Relaxed structures from a DFT study of these cases:
- interstitial C in Rh (Fm-3m)
- interstitial C next to a vacancy of Rh in Rh (Fm-3m)

They can include metastable forms and reference structures, such as a clean host or a free molecule. Learned potentials proposed many of the starting structures, and made any amorphous part.

A periodic cell (1 C and 216 Rh atoms), relaxed in r2SCAN:
217
Lattice="0 11.4064 11.4064 11.4064 0 11.4064 11.4064 11.4064 0" pbc="T T T"
Rh 7.604 7.604 0
C 1.901 1.901 1.901
Rh 5.713 3.816 1.901
Rh 3.816 5.713 1.901
Rh 11.393 9.496 1.901
Rh 9.496 11.393 1.901
Rh 5.713 1.901 3.816
Rh 3.831 3.831 3.831
Rh 1.901 5.713 3.816
Rh 5.71 5.71 3.805
Rh 9.506 5.703 3.802
Rh 7.604 7.604 3.802
Rh 5.703 9.506 3.802
Rh 9.498 9.498 3.805
Rh 13.307 9.496 3.816
Rh 11.378 11.378 3.831
Rh 9.496 13.307 3.816
Rh 13.307 13.307 3.9
Rh 3.816 1.901 5.713
Rh 1.901 3.816 5.713
Rh 5.71 3.805 5.71
Rh 9.506 3.802 5.703
Rh 3.805 5.71 5.71
Rh 7.606 5.704 5.704
Rh 11.407 5.703 5.703
Rh 5.704 7.606 5.704
Rh 9.504 7.603 5.704
Rh 3.802 9.506 5.703
Rh 7.603 9.504 5.704
Rh 11.404 9.498 5.71
Rh 5.703 11.407 5.703
Rh 9.498 11.404 5.71
Rh 13.307 11.393 5.713
Rh 11.393 13.307 5.713
Rh 7.604 0 7.604
Rh 7.604 3.802 7.604
Rh 5.704 5.704 7.606
Rh 9.504 5.704 7.603
Rh 0 7.604 7.604
Rh 3.802 7.604 7.604
Rh 7.604 7.604 7.604
Rh 11.406 7.604 7.604
Rh 15.209 7.604 7.604
Rh 5.704 9.504 7.603
Rh 9.504 9.504 7.606
Rh 13.307 9.505 7.607
Rh 17.111 9.504 7.606
Rh 7.604 11.406 7.604
Rh 11.405 11.405 7.61
Rh 15.21 11.405 7.61
Rh 9.505 13.307 7.607
Rh 13.307 13.307 7.608
Rh 17.11 13.307 7.607
Rh 7.604 15.209 7.604
Rh 11.405 15.21 7.61
Rh 15.21 15.21 7.61
Rh 9.504 17.111 7.606
Rh 13.307 17.11 7.607
Rh 11.393 1.901 9.496
Rh 5.703 3.802 9.506
Rh 9.498 3.805 9.498
Rh 13.307 3.816 9.496
Rh 3.802 5.703 9.506
Rh 7.603 5.704 9.504
Rh 11.404 5.71 9.498
Rh 5.704 7.603 9.504
Rh 9.504 7.606 9.504
Rh 13.307 7.607 9.505
Rh 17.111 7.606 9.504
Rh 3.805 9.498 9.498
Rh 7.606 9.504 9.504
Rh 11.407 9.506 9.506
Rh 15.208 9.506 9.506
Rh 19.009 9.504 9.504
Rh 1.901 11.393 9.496
Rh 5.71 11.404 9.498
Rh 9.506 11.407 9.506
Rh 13.307 11.407 9.507
Rh 17.109 11.407 9.506
Rh 3.816 13.307 9.496
Rh 7.607 13.307 9.505
Rh 11.407 13.307 9.507
Rh 15.208 13.307 9.507
Rh 19.008 13.307 9.505
Rh 9.506 15.208 9.506
Rh 13.307 15.208 9.507
Rh 7.606 17.111 9.504
Rh 11.407 17.109 9.506
Rh 9.504 19.009 9.504
Rh 13.307 19.008 9.505
Rh 9.496 1.901 11.393
Rh 11.378 3.831 11.378
Rh 5.703 5.703 11.407
Rh 9.498 5.71 11.404
Rh 13.307 5.713 11.393
Rh 7.604 7.604 11.406
Rh 11.405 7.61 11.405
Rh 15.21 7.61 11.405
Rh 1.901 9.496 11.393
Rh 5.71 9.498 11.404
Rh 9.506 9.506 11.407
Rh 13.307 9.507 11.407
Rh 17.109 9.506 11.407
Rh 3.831 11.378 11.378
Rh 7.61 11.405 11.405
Rh 11.407 11.407 11.407
Rh 15.208 11.407 11.407
Rh 19.005 11.405 11.405
Rh 5.713 13.307 11.393
Rh 9.507 13.307 11.407
Rh 13.307 13.307 11.407
Rh 17.108 13.307 11.407
Rh 7.61 15.21 11.405
Rh 11.407 15.208 11.407
Rh 15.208 15.208 11.407
Rh 19.005 15.21 11.405
Rh 9.506 17.109 11.407
Rh 13.307 17.108 11.407
Rh 11.405 19.005 11.405
Rh 15.21 19.005 11.405
Rh 9.496 3.816 13.307
Rh 13.307 3.9 13.307
Rh 11.393 5.713 13.307
Rh 9.505 7.607 13.307
Rh 13.307 7.608 13.307
Rh 17.11 7.607 13.307
Rh 3.816 9.496 13.307
Rh 7.607 9.505 13.307
Rh 11.407 9.507 13.307
Rh 15.208 9.507 13.307
Rh 19.008 9.505 13.307
Rh 5.713 11.393 13.307
Rh 9.507 11.407 13.307
Rh 13.307 11.407 13.307
Rh 17.108 11.407 13.307
Rh 3.9 13.307 13.307
Rh 7.608 13.307 13.307
Rh 11.407 13.307 13.307
Rh 15.208 13.307 13.307
Rh 19.007 13.307 13.307
Rh 22.715 13.307 13.307
Rh 9.507 15.208 13.307
Rh 13.307 15.208 13.307
Rh 17.108 15.208 13.307
Rh 7.607 17.11 13.307
Rh 11.407 17.108 13.307
Rh 15.208 17.108 13.307
Rh 19.008 17.11 13.307
Rh 9.505 19.008 13.307
Rh 13.307 19.007 13.307
Rh 17.11 19.008 13.307
Rh 13.307 22.715 13.307
Rh 7.604 7.604 15.209
Rh 11.405 7.61 15.21
Rh 15.21 7.61 15.21
Rh 9.506 9.506 15.208
Rh 13.307 9.507 15.208
Rh 7.61 11.405 15.21
Rh 11.407 11.407 15.208
Rh 15.208 11.407 15.208
Rh 19.005 11.405 15.21
Rh 9.507 13.307 15.208
Rh 13.307 13.307 15.208
Rh 17.108 13.307 15.208
Rh 7.61 15.21 15.21
Rh 11.407 15.208 15.208
Rh 15.208 15.208 15.208
Rh 19.005 15.21 15.21
Rh 22.784 15.237 15.237
Rh 13.307 17.108 15.208
Rh 17.109 17.109 15.208
Rh 20.905 17.117 15.211
Rh 11.405 19.005 15.21
Rh 15.21 19.005 15.21
Rh 17.117 20.905 15.211
Rh 15.237 22.784 15.237
Rh 9.504 7.606 17.111
Rh 13.307 7.607 17.11
Rh 7.606 9.504 17.111
Rh 11.407 9.506 17.109
Rh 9.506 11.407 17.109
Rh 13.307 11.407 17.108
Rh 7.607 13.307 17.11
Rh 11.407 13.307 17.108
Rh 15.208 13.307 17.108
Rh 19.008 13.307 17.11
Rh 13.307 15.208 17.108
Rh 17.109 15.208 17.109
Rh 20.905 15.211 17.117
Rh 15.208 17.109 17.109
Rh 19.009 17.111 17.111
Rh 22.81 17.117 17.117
Rh 13.307 19.008 17.11
Rh 17.111 19.009 17.111
Rh 15.211 20.905 17.117
Rh 17.117 22.81 17.117
Rh 9.504 9.504 19.009
Rh 13.307 9.505 19.008
Rh 11.405 11.405 19.005
Rh 15.21 11.405 19.005
Rh 9.505 13.307 19.008
Rh 13.307 13.307 19.007
Rh 17.11 13.307 19.008
Rh 11.405 15.21 19.005
Rh 15.21 15.21 19.005
Rh 13.307 17.11 19.008
Rh 17.111 17.111 19.009
Rh 19.011 19.011 19.011
Rh 17.117 15.211 20.905
Rh 15.211 17.117 20.905
Rh 22.81 20.905 20.905
Rh 20.905 22.81 20.905
Rh 13.307 13.307 22.715
Rh 15.237 15.237 22.784
Rh 17.117 17.117 22.81
Rh 20.905 20.905 22.81
Rh 22.784 22.784 22.784

A periodic cell (1 C and 215 Rh atoms), relaxed in r2SCAN:
216
Lattice="0 11.4064 11.4064 11.4064 0 11.4064 11.4064 11.4064 0" pbc="T T T"
Rh 3.802 1.9 1.906
Rh 1.928 3.824 1.928
Rh 3.809 5.708 1.903
Rh 7.605 5.702 1.902
Rh 5.702 7.603 1.904
Rh 9.506 7.607 1.9
Rh 7.604 9.499 1.902
Rh 9.502 11.371 1.905
Rh 11.406 13.266 1.964
Rh 1.906 1.9 3.802
Rh 3.807 3.799 3.807
Rh 7.604 3.8 3.802
Rh 1.903 5.708 3.809
Rh 5.705 5.702 3.803
Rh 9.504 5.702 3.801
Rh 3.804 7.604 3.804
Rh 7.606 7.605 3.8
Rh 5.701 9.503 3.804
Rh 9.504 9.499 3.802
Rh 7.601 11.403 3.806
Rh 11.406 11.383 3.795
Rh 5.703 0.001 5.703
Rh 5.703 3.8 5.703
Rh 3.803 5.702 5.705
Rh 7.603 5.702 5.702
Rh 1.904 7.603 5.702
Rh 5.703 7.602 5.703
Rh 9.503 7.603 5.704
Rh 3.804 9.503 5.701
Rh 7.602 9.503 5.706
Rh 11.406 9.503 5.703
Rh 15.211 9.503 5.706
Rh 5.703 11.407 5.703
Rh 9.505 11.404 5.704
Rh 13.308 11.404 5.704
Rh 7.605 13.307 5.706
Rh 11.406 13.306 5.701
Rh 15.207 13.307 5.706
Rh 9.505 15.209 5.708
Rh 13.308 15.209 5.708
Rh 11.406 17.117 5.713
Rh 9.501 1.9 7.604
Rh 3.802 3.8 7.604
Rh 7.6 3.799 7.6
Rh 11.406 3.818 7.595
Rh 1.902 5.702 7.605
Rh 5.702 5.702 7.603
Rh 9.503 5.708 7.598
Rh 3.8 7.605 7.606
Rh 7.603 7.604 7.603
Rh 11.406 7.607 7.606
Rh 1.902 9.499 7.604
Rh 5.706 9.503 7.602
Rh 9.506 9.505 7.604
Rh 13.307 9.505 7.604
Rh 17.107 9.503 7.602
Rh 3.806 11.403 7.601
Rh 7.606 11.407 7.606
Rh 11.406 11.406 7.604
Rh 15.207 11.407 7.606
Rh 5.706 13.307 7.605
Rh 9.507 13.306 7.605
Rh 13.306 13.306 7.605
Rh 17.107 13.307 7.605
Rh 7.604 15.207 7.604
Rh 11.406 15.206 7.607
Rh 9.504 17.108 7.605
Rh 11.406 19.012 7.608
Rh 7.604 1.9 9.501
Rh 9.478 3.824 9.478
Rh 3.801 5.702 9.504
Rh 7.598 5.708 9.503
Rh 11.406 5.703 9.495
Rh 1.9 7.607 9.506
Rh 5.704 7.603 9.503
Rh 9.505 7.607 9.505
Rh 13.308 7.607 9.505
Rh 3.802 9.499 9.504
Rh 7.604 9.505 9.506
Rh 11.406 9.505 9.506
Rh 15.209 9.505 9.506
Rh 1.905 11.371 9.502
Rh 5.704 11.404 9.505
Rh 9.505 11.406 9.505
Rh 13.307 11.406 9.505
Rh 17.109 11.404 9.505
Rh 7.605 13.306 9.507
Rh 11.406 13.307 9.506
Rh 15.208 13.306 9.507
Rh 5.708 15.209 9.505
Rh 9.506 15.209 9.506
Rh 13.307 15.209 9.506
Rh 17.105 15.209 9.505
Rh 7.605 17.108 9.504
Rh 11.406 17.112 9.506
Rh 9.506 19.014 9.506
Rh 11.406 20.935 9.535
C 11.406 1.859 11.406
Rh 7.595 3.818 11.406
Rh 15.218 3.818 11.406
Rh 11.406 3.864 11.406
Rh 9.495 5.703 11.406
Rh 13.318 5.703 11.406
Rh 7.606 7.607 11.406
Rh 11.406 7.603 11.406
Rh 15.207 7.607 11.406
Rh 5.703 9.503 11.406
Rh 9.506 9.505 11.406
Rh 13.307 9.505 11.406
Rh 17.11 9.503 11.406
Rh 3.795 11.383 11.406
Rh 7.604 11.406 11.406
Rh 11.406 11.406 11.406
Rh 15.209 11.406 11.406
Rh 19.018 11.383 11.406
Rh 1.964 13.266 11.406
Rh 5.701 13.306 11.406
Rh 9.506 13.307 11.406
Rh 13.307 13.307 11.406
Rh 17.112 13.306 11.406
Rh 20.848 13.266 11.406
Rh 7.607 15.206 11.406
Rh 11.406 15.209 11.406
Rh 15.206 15.206 11.406
Rh 5.713 17.117 11.406
Rh 9.506 17.112 11.406
Rh 13.306 17.112 11.406
Rh 17.1 17.117 11.406
Rh 7.608 19.012 11.406
Rh 11.406 19.027 11.406
Rh 15.205 19.012 11.406
Rh 9.535 20.935 11.406
Rh 13.278 20.935 11.406
Rh 11.406 5.703 13.318
Rh 9.505 7.607 13.308
Rh 13.308 7.607 13.308
Rh 7.604 9.505 13.307
Rh 11.406 9.505 13.307
Rh 15.209 9.505 13.307
Rh 5.704 11.404 13.308
Rh 9.505 11.406 13.307
Rh 13.307 11.406 13.307
Rh 17.109 11.404 13.308
Rh 7.605 13.306 13.306
Rh 11.406 13.307 13.307
Rh 15.208 13.306 13.306
Rh 19.011 13.306 13.312
Rh 5.708 15.209 13.308
Rh 9.506 15.209 13.307
Rh 13.307 15.209 13.307
Rh 17.105 15.209 13.308
Rh 20.884 15.23 13.335
Rh 11.406 17.112 13.306
Rh 15.207 17.108 13.309
Rh 19.004 17.115 13.31
Rh 13.307 19.014 13.307
Rh 17.11 19.01 13.31
Rh 11.406 20.935 13.278
Rh 15.209 20.906 13.309
Rh 13.311 22.777 13.311
Rh 11.406 3.818 15.218
Rh 11.406 7.607 15.207
Rh 5.706 9.503 15.211
Rh 9.506 9.505 15.209
Rh 13.307 9.505 15.209
Rh 7.606 11.407 15.207
Rh 11.406 11.406 15.209
Rh 15.207 11.407 15.207
Rh 5.706 13.307 15.207
Rh 9.507 13.306 15.208
Rh 13.306 13.306 15.208
Rh 17.107 13.307 15.207
Rh 20.907 13.306 15.208
Rh 11.406 15.206 15.206
Rh 15.209 15.207 15.209
Rh 19.006 15.206 15.213
Rh 13.309 17.108 15.207
Rh 17.108 17.109 15.21
Rh 20.91 17.115 15.215
Rh 11.406 19.012 15.205
Rh 15.207 19.011 15.207
Rh 19.009 19.01 15.21
Rh 13.309 20.906 15.209
Rh 15.212 22.81 15.212
Rh 7.602 9.503 17.107
Rh 11.406 9.503 17.11
Rh 9.505 11.404 17.109
Rh 13.308 11.404 17.109
Rh 7.605 13.307 17.107
Rh 11.406 13.306 17.112
Rh 15.207 13.307 17.107
Rh 9.505 15.209 17.105
Rh 13.308 15.209 17.105
Rh 17.11 15.207 17.11
Rh 11.406 17.117 17.1
Rh 15.21 17.109 17.108
Rh 19.009 17.109 17.111
Rh 13.31 19.01 17.11
Rh 17.11 19.009 17.11
Rh 20.909 19.01 17.109
Rh 11.406 11.383 19.018
Rh 13.312 13.306 19.011
Rh 15.213 15.206 19.006
Rh 13.31 17.115 19.004
Rh 17.111 17.109 19.009
Rh 15.21 19.01 19.009
Rh 19.013 19.011 19.013
Rh 20.911 20.906 19.011
Rh 19.007 22.81 19.007
Rh 11.406 13.266 20.848
Rh 15.208 13.306 20.907
Rh 13.335 15.23 20.884
Rh 15.215 17.115 20.91
Rh 17.109 19.01 20.909
Rh 19.011 20.906 20.911
Rh 20.908 22.777 20.908
